Calculations on LaBiO2S in P2_1/m with DFT (LDA) yield an electron effective mass m* of 0.82 m_e. Calculations on SrLa2Te2F4 in I4/mmm with r2SCAN+D3(BJ) yield an electron effective mass m* of 0.48 m_e. With AM05, we obtain for Mg2CdZnSe2S2 in Amm2 an electron effective mass m* of 0.18 m_e. With PBEsol+D3(BJ), we obtain for CuAl5O8 in F-43m an electron effective mass m* of 0.38 m_e. Calculations on KYIn2Br6 in R3 with hybrid DFT (HSE06) (remark: doubtful) yield an electron effective mass m* of 1.09 m_e. With DFT (r2SCAN), we obtain for ZnGePAs in Cc (remark: doubtful) an electron effective mass m* of 0.22 m_e. With hybrid DFT (HSE06), we obtain for CuAl3As2Se2 in P-4m2 an electron effective mass m* of 0.23 m_e. Calculations on SnBiO2Br in I4mm with r2SCAN+rVV10 yield an electron effective mass m* of 0.29 m_e. Calculations on AlB4P3As2 in R3m with revTPSS (remark: doubtful: the gap is so narrow that the bands may be inverted) yield an electron effective mass m* of 0.33 m_e. With DFT-PBEsol, we obtain for Rb2SnTeO6 in R3 an electron effective mass m* of 0.45 m_e. With DFT-PBEsol, we obtain for Mg3Zn2O5 in C2/m an electron effective mass m* of 0.28 m_e. With GAM, we obtain for Pb4SSe2Te in P-4m2 (remark: doubtful) an electron effective mass m* of 0.52 m_e. With WC, we obtain for BaLaBS4 in C2/m an electron effective mass m* of 0.80 m_e. Calculations on NbPtGa in F-43m with LDA (VWN) yield an electron effective mass m* of 0.11 m_e. Calculations on Ba3Sc4O9 in R-3 with mBEEF (remark: doubtful) yield an electron effective mass m* of 0.95 m_e. Calculations on Na2InGaH4 in Amm2 with r2SCAN+D4 (remark: doubtful) yield an electron effective mass m* of 0.33 m_e.